Computed values

La₅SnBi₄ in I4/m
functional: r²SCAN+rVV10
elastic constant (C11): 108 GPa
elastic constant (C12): 30.8 GPa
elastic constant (C13): 17.3 GPa
elastic constant (C33): 125 GPa
elastic constant (C44): 13.2 GPa
elastic constant (C66): 27.7 GPa

La₂CuAg₃ in Pmm2
functional: r²SCAN
elastic constant (C44): 11.1 GPa
elastic constant (C55): 18.6 GPa
elastic constant (C66): 19.9 GPa